{"formula": "C2H4 on Si-terminated Mo3Si(110)", "xc": "rev-vdW-DF2", "ΔE_ZPE upon adsorption [eV]": 0.05, "net Bader charge of the adsorbate [e]": -0.58, "ΔΦ_ads at an area of 1.35 nm² per adsorbate [eV]": -0.25, "largest harmonic frequency of the adsorbed species [cm⁻¹]": 3089}
{"formula": "MoOBr adsorbed on the Mo(321) surface", "xc": "rev-vdW-DF2", "remark": "some starts fell apart, so it may be short-lived", "ΔE_ZPE upon adsorption [eV]": 0.04, "net Bader charge of the adsorbate [e]": -1.16, "ΔΦ_ads at an area of 1.11 nm² per adsorbate [eV]": 0.00, "largest harmonic frequency of the adsorbed species [cm⁻¹]": 505}
{"formula": "Ni(CH2CHCH2)Cp adsorbed on Ni(111)", "xc": "rev-vdW-DF2", "ΔE_ZPE upon adsorption [eV]": -0.08, "net Bader charge of the adsorbate [e]": -0.11, "ΔΦ_ads at an area of 0.85 nm² per adsorbate [eV]": -1.60, "largest harmonic frequency of the adsorbed species [cm⁻¹]": 3111}
{"formula": "Al(CH3CH(CH2)CH3)2Cp adsorbed on Al-terminated γ-TiAl(110)", "xc": "rev-vdW-DF2", "remark": "some starts fell apart, so it may be short-lived", "ΔE_ZPE upon adsorption [eV]": 0.01, "net Bader charge of the adsorbate [e]": -0.69, "ΔΦ_ads at an area of 1.83 nm² per adsorbate [eV]": -0.37, "largest harmonic frequency of the adsorbed species [cm⁻¹]": 3139}
{"formula": "CH3CN on Si-terminated CoSi2(111)", "xc": "rev-vdW-DF2", "ΔE_ZPE upon adsorption [eV]": 0.04, "net Bader charge of the adsorbate [e]": -1.40, "ΔΦ_ads at an area of 1.12 nm² per adsorbate [eV]": -0.41, "largest harmonic frequency of the adsorbed species [cm⁻¹]": 3017}
{"formula": "N2H4 adsorbed on the Ru(10-11) surface", "xc": "rev-vdW-DF2", "ΔE_ZPE upon adsorption [eV]": 0.08, "net Bader charge of the adsorbate [e]": 0.17, "ΔΦ_ads at an area of 0.93 nm² per adsorbate [eV]": -1.54, "largest harmonic frequency of the adsorbed species [cm⁻¹]": 3363}
{"formula": "H2O2 adsorbed on the Ir(111) surface", "xc": "rev-vdW-DF2", "ΔE_ZPE upon adsorption [eV]": 0.02, "net Bader charge of the adsorbate [e]": 0.01, "ΔΦ_ads at an area of 1.03 nm² per adsorbate [eV]": -0.08, "largest harmonic frequency of the adsorbed species [cm⁻¹]": 3456}
{"formula": "C2H4 on Si-terminated Mo5Si3(110)", "xc": "rev-vdW-DF2", "ΔE_ZPE upon adsorption [eV]": 0.07, "net Bader charge of the adsorbate [e]": -1.17, "ΔΦ_ads at an area of 1.01 nm² per adsorbate [eV]": -0.43, "largest harmonic frequency of the adsorbed species [cm⁻¹]": 3013}
{"formula": "cyclo[C(CH2)CHCHCHCH] surface species on platinum (111)", "xc": "rev-vdW-DF2", "ΔE_ZPE upon adsorption [eV]": 0.04, "net Bader charge of the adsorbate [e]": 0.15, "ΔΦ_ads at an area of 1.29 nm² per adsorbate [eV]": -1.13, "largest harmonic frequency of the adsorbed species [cm⁻¹]": 3108}
{"formula": "CpH adsorbed on Al-terminated Al3Ta(110)", "xc": "rev-vdW-DF2", "ΔE_ZPE upon adsorption [eV]": 0.02, "net Bader charge of the adsorbate [e]": -1.01, "ΔΦ_ads at an area of 1.4 nm² per adsorbate [eV]": 0.05, "largest harmonic frequency of the adsorbed species [cm⁻¹]": 3108}
{"formula": "Hhfac adsorbed on Rh(111)", "case": "Hhfac: hexafluoroacetylacetone (enol)", "xc": "rev-vdW-DF2", "ΔE_ZPE upon adsorption [eV]": -0.03, "net Bader charge of the adsorbate [e]": -0.74, "ΔΦ_ads at an area of 1.57 nm² per adsorbate [eV]": 0.16, "largest harmonic frequency of the adsorbed species [cm⁻¹]": 3054}
{"formula": "IrI3 adsorbate on the Al/Ir-terminated IrAl(110) facet", "xc": "rev-vdW-DF2", "remark": "some starts fell apart, so it may be short-lived", "ΔE_ZPE upon adsorption [eV]": 0.02, "net Bader charge of the adsorbate [e]": -1.20, "ΔΦ_ads at an area of 1.02 nm² per adsorbate [eV]": -0.46, "largest harmonic frequency of the adsorbed species [cm⁻¹]": 157}
{"formula": "C6H6 adsorbed on Si-terminated hexagonal MoSi2(10-11)", "xc": "rev-vdW-DF2", "ΔE_ZPE upon adsorption [eV]": 0.02, "net Bader charge of the adsorbate [e]": 0.01, "ΔΦ_ads at an area of 1.07 nm² per adsorbate [eV]": -0.25, "largest harmonic frequency of the adsorbed species [cm⁻¹]": 3096}
{"formula": "N2 on Si-terminated NiSi2(111)", "xc": "rev-vdW-DF2", "ΔE_ZPE upon adsorption [eV]": 0.02, "net Bader charge of the adsorbate [e]": -0.03, "ΔΦ_ads at an area of 1.15 nm² per adsorbate [eV]": -0.01, "largest harmonic frequency of the adsorbed species [cm⁻¹]": 2341}
{"formula": "SiF3N(CH3)2 on Ni-terminated δ-Ni2Si(100), axes b < a < c", "xc": "rev-vdW-DF2", "ΔE_ZPE upon adsorption [eV]": 0.04, "net Bader charge of the adsorbate [e]": 0.02, "ΔΦ_ads at an area of 1.05 nm² per adsorbate [eV]": -0.70, "largest harmonic frequency of the adsorbed species [cm⁻¹]": 3037}
{"formula": "TiCl3 adsorbed on Al-terminated Al3Ti(110)", "xc": "rev-vdW-DF2", "ΔE_ZPE upon adsorption [eV]": 0.02, "net Bader charge of the adsorbate [e]": -1.10, "ΔΦ_ads at an area of 1.4 nm² per adsorbate [eV]": 0.27, "largest harmonic frequency of the adsorbed species [cm⁻¹]": 342}
{"formula": "chd adsorbed on Al-terminated RuAl(100)", "case": "chd: 1,3-cyclohexadiene", "xc": "rev-vdW-DF2", "ΔE_ZPE upon adsorption [eV]": -0.01, "net Bader charge of the adsorbate [e]": -1.58, "ΔΦ_ads at an area of 1.07 nm² per adsorbate [eV]": 0.11, "largest harmonic frequency of the adsorbed species [cm⁻¹]": 3046}
{"formula": "SiBr2Cl2* on TiSi2(131) (C54 phase, Si/Ti termination, cell with a < b < c)", "xc": "rev-vdW-DF2", "remark": "some starts fell apart, so it may be short-lived", "ΔE_ZPE upon adsorption [eV]": 0, "net Bader charge of the adsorbate [e]": -0.20, "ΔΦ_ads at an area of 1.11 nm² per adsorbate [eV]": -0.46, "largest harmonic frequency of the adsorbed species [cm⁻¹]": 485}
{"formula": "HI adsorbate on the Al/Ni-terminated NiAl(110) facet", "xc": "rev-vdW-DF2", "remark": "some starts fell apart, so it may be short-lived", "ΔE_ZPE upon adsorption [eV]": -0.04, "net Bader charge of the adsorbate [e]": -0.19, "ΔΦ_ads at an area of 0.94 nm² per adsorbate [eV]": 0.39, "largest harmonic frequency of the adsorbed species [cm⁻¹]": 1174}
{"formula": "CF2CCHC(CF2)OH adsorbate on the aluminum-terminated (001) face of θ-CuAl2", "xc": "rev-vdW-DF2", "remark": "some starts fell apart, so it may be short-lived", "ΔE_ZPE upon adsorption [eV]": -0.05, "net Bader charge of the adsorbate [e]": -2.99, "ΔΦ_ads at an area of 1.83 nm² per adsorbate [eV]": 0.60, "largest harmonic frequency of the adsorbed species [cm⁻¹]": 3157}
{"formula": "RhCl(CO)2 adsorbate on the Al/Rh-terminated RhAl(110) facet", "xc": "rev-vdW-DF2", "remark": "some starts fell apart, so it may be short-lived", "ΔE_ZPE upon adsorption [eV]": -0.01, "net Bader charge of the adsorbate [e]": -1.27, "ΔΦ_ads at an area of 1.01 nm² per adsorbate [eV]": 0.39, "largest harmonic frequency of the adsorbed species [cm⁻¹]": 1814}
{"formula": "MoF4 bound to the (001) face of β-Mo2N terminated by both molybdenum and nitrogen", "xc": "rev-vdW-DF2", "ΔE_ZPE upon adsorption [eV]": 0.07, "net Bader charge of the adsorbate [e]": -1.36, "ΔΦ_ads at an area of 1.08 nm² per adsorbate [eV]": 0.21, "largest harmonic frequency of the adsorbed species [cm⁻¹]": 497}
{"formula": "CH3N(CH3)CHCHN(CH3)CH3 adsorbed on the Co(0001) surface", "xc": "rev-vdW-DF2", "ΔE_ZPE upon adsorption [eV]": -0.01, "net Bader charge of the adsorbate [e]": -0.31, "ΔΦ_ads at an area of 0.85 nm² per adsorbate [eV]": -1.96, "largest harmonic frequency of the adsorbed species [cm⁻¹]": 3025}
{"formula": "CH3C(O)CHCCH2 adsorbate on a Sc/Si-terminated ScSi(010) slab (bulk axes c < a < b)", "xc": "rev-vdW-DF2", "remark": "the program warned about an electronic state", "ΔE_ZPE upon adsorption [eV]": 0.03, "net Bader charge of the adsorbate [e]": -1.38, "ΔΦ_ads at an area of 1.16 nm² per adsorbate [eV]": 0.19, "largest harmonic frequency of the adsorbed species [cm⁻¹]": 3027}
{"formula": "WF5 adsorbed on the W(110) surface", "xc": "rev-vdW-DF2", "ΔE_ZPE upon adsorption [eV]": 0.03, "net Bader charge of the adsorbate [e]": -1.34, "ΔΦ_ads at an area of 1.14 nm² per adsorbate [eV]": 0.82, "largest harmonic frequency of the adsorbed species [cm⁻¹]": 591}
{"formula": "CH3CH2CH3 adsorbed on Si-terminated PtSi(011) (axes b < a < c)", "xc": "rev-vdW-DF2", "ΔE_ZPE upon adsorption [eV]": 0.01, "net Bader charge of the adsorbate [e]": -0.04, "ΔΦ_ads at an area of 1.58 nm² per adsorbate [eV]": -0.06, "largest harmonic frequency of the adsorbed species [cm⁻¹]": 2998}
{"formula": "CH3C(CH3)O adsorbate on the Si/Ti-terminated Ti5Si3(0001) facet", "xc": "rev-vdW-DF2", "remark": "the program warned about an electronic state", "ΔE_ZPE upon adsorption [eV]": 0.02, "net Bader charge of the adsorbate [e]": -1.08, "ΔΦ_ads at an area of 1.44 nm² per adsorbate [eV]": -0.24, "largest harmonic frequency of the adsorbed species [cm⁻¹]": 3003}
{"formula": "CH3NCCH2 on Ru/Si-terminated RuSi(110) (CsCl prototype)", "xc": "rev-vdW-DF2", "ΔE_ZPE upon adsorption [eV]": 0.09, "net Bader charge of the adsorbate [e]": -1.44, "ΔΦ_ads at an area of 0.97 nm² per adsorbate [eV]": -0.70, "largest harmonic frequency of the adsorbed species [cm⁻¹]": 3112}
{"formula": "adsorbed CH2NH on Ni–Si-terminated NiSi(010) (lattice constants ordered b < a < c)", "xc": "rev-vdW-DF2", "ΔE_ZPE upon adsorption [eV]": 0.09, "net Bader charge of the adsorbate [e]": -1.27, "ΔΦ_ads at an area of 1.16 nm² per adsorbate [eV]": -0.50, "largest harmonic frequency of the adsorbed species [cm⁻¹]": 3367}
{"formula": "HCl adsorbed on Si-terminated NbSi2(10-12)", "xc": "rev-vdW-DF2", "ΔE_ZPE upon adsorption [eV]": 0.02, "net Bader charge of the adsorbate [e]": -0.08, "ΔΦ_ads at an area of 1.53 nm² per adsorbate [eV]": 0.23, "largest harmonic frequency of the adsorbed species [cm⁻¹]": 2510}
{"formula": "Si(CH3)3(N(C(CH3)(NCH(CH3)2))(CH(CH3)2)) adsorbed on Cu(111)", "xc": "rev-vdW-DF2", "ΔE_ZPE upon adsorption [eV]": -0.03, "net Bader charge of the adsorbate [e]": -0.04, "ΔΦ_ads at an area of 1.41 nm² per adsorbate [eV]": -0.46, "largest harmonic frequency of the adsorbed species [cm⁻¹]": 3038}